Computed values

formula  space group  case  method  result
Ni2Pd2Pt2Si3  Amm2  -  r2SCAN meta-GGA  density of states N(E) averaged over approximately EF ± 0.4 eV 0.226 states/eV per atom; excess enthalpy over a mechanical mixture of Amm2 Pd4Pt2Si3 and Amm2 Ni4Pt2Si3 52.22 meV/atom
TaNbAl6  C2/m  neutral Al vacancy (next to 8 Al, 1 Nb and 3 Ta), 24-atom cell  GGA-PBE  density of states N(E) averaged over approximately EF ± 0.4 eV 0.379 states/eV per atom